α-cristobalite SiO2(101) at a single-silanol coverage of 4.9 groups/nm², etch step (*NH)2(*O)SiF + H(g) → (*NH)2SiHF + *O• (H• breaking the Si-O back bond, from the Si side; NH in place of two of the site's O neighbours), 1.63 nm² supercell; HSE06-D3(BJ)//r²SCAN+rVV10 (remark: this method missed its lab check on barriers; a lower path may exist; semilocal DFT tends to lower or remove radicals' barriers; the saddle may be that of another motion); energy barrier from the adsorbed reactants to the transition state: 2.26 eV; saddle-point energy relative to the separated-reactant asymptote: 2.20 eV; reverse barrier (from the adsorbed state): 1.44 eV; effective barrier (largest energy rise from an earlier to a later state along the pathway): 2.26 eV
rutile TiO2 (P42/mnm), Ru on Ti's site, charge +1, spin 3/2, about D2h symmetry, nucleus: O with 1 Ru at 1.96 Å and 2 Ti at 1.99 Å, 1.96 Å from the atom with the most spin, mean of 2 alike; DD-PBE0 on HSE06 geometries; ¹⁷O A_iso: -0.17 MHz; uniaxial hyperfine constant b of the oxygen-17 nucleus (A∥ = a + 2b): 2.66 MHz; oxygen-17 quadrupole coupling constant (QCC): -4.14 MHz; spin-up minus spin-down electron count in the atom's Voronoi cell: 0.088 electrons